| Compound | Case | Method | Remark | Ground-state-site segregation energy from an interstitial site in bulk IrAl (negative if energetically favourable) [eV] |
|---|---|---|---|---|
| interstitial O at the coincidence interface of IrAl(110) with O-terminated α-quartz SiO2(0001) | one solute atom per 1.27 nm², with SiO₂ strained 1.4% and -0.6% to fit a 10:6 surface-cell match at 0° rotation | PBEsol | not checked against measurements; an idealized interface, with no sites tried inside the SiO2; the partner has distorted; may depend strongly on the coverage | -3.61 |